Ca3Pd2Au (P4/mmm), (110) surface, 4.9 Å film by HSE06 hybrid DFT => calculated energy gap 0.00 eV
TiVN2 (P4/mmm, tetragonal) by SCAN => calculated energy gap 0.00 eV
CaPt2Ga2, (100) film, slab thickness of about 8 Å, surface indexed in the ordered cell by r2SCAN meta-GGA => calculated energy gap 0.00 eV
Au3Zn (P-6m2, hexagonal) by HSE06 hybrid DFT => calculated energy gap 0.00 eV
VPt2Ni (F222, orthorhombic) by HSE06 hybrid DFT => calculated energy gap 0.00 eV
TaMoS4 (Pc, monoclinic) by r2SCAN+D3(BJ) => calculated energy gap 0.00 eV
CrBr2 (P42/mnm, tetragonal), (001) facet, 7.5 Å slab by r2SCAN+rVV10 => calculated energy gap 0.21 eV
Na3LiWO5 (P-1), (110) surface, 8.7 Å film by r2SCAN+D3(BJ) => calculated energy gap 3.84 eV
TiTaIn2 (P4/mmm), (110) surface, 8.3 Å film by r2SCAN meta-GGA => calculated energy gap 0.00 eV
MgRh4Se8 (F-43m), (001) surface, 15.6 Å film by rMS-RPBEl => calculated energy gap 0.00 eV
Ba2YS3, (10-10) film, slab thickness of about 14 Å, surface indexed in the ordered cell by DFT (PBEsol) => calculated energy gap 0.00 eV
Sr8Ag (I4/mmm, tetragonal), (100) facet, 13.7 Å slab by HSE06 hybrid DFT => calculated energy gap 0.00 eV
Bi2O2Se (I4/mmm, tetragonal) by r2SCAN meta-GGA => calculated energy gap 0.84 eV
MoNi4Pd2Zn (P-4m2) by BEEF-vdW => calculated energy gap 0.00 eV
YSc2Al (P4mm), (110) surface, 11.7 Å film by HSEsol => calculated energy gap 0.00 eV
Zr5NbC5 (C2/m) by vdW-DF3-opt2 => calculated energy gap 0.00 eV
SrO3 (Aea2, orthorhombic), (100) facet, 17.6 Å slab by HSE12 => calculated energy gap 4.81 eV
Mo5Ag (P2/m), (100) surface, 10.7 Å film by HSE06 hybrid DFT => calculated energy gap 0.00 eV
ordered Cs0.75Rb0.25BaAs0.5Sb0.5 (I4mm, tetragonal) by RS-DDH => calculated energy gap 1.46 eV
ReO3 (P6/mmm), (10-10) surface, 12.3 Å film by vdW-DF-cx => calculated energy gap 0.00 eV; vs measured: bulk ReO3 (phase not stated): band gap 0 eV (metallic, no gap)
Pb5S2I6 (C2/m), sheet, 1 layer by HSE12s => calculated energy gap 2.96 eV; vs measured: bulk Pb5S2I6 (C2/m): optical gap 2.0 eV (approximate value, reflection spectra)
PtNi2Si3 (R3m), (11-20) surface, 7.4 Å film by HSE12 => calculated energy gap 0.00 eV
SrTl3, (111) film, approximately 8 Å thick, with La on the outermost Sr sites by HSE06 hybrid DFT => calculated energy gap 0.00 eV
SrAg2GaS4 (I-42m, tetragonal) by HISS => calculated energy gap 0.00 eV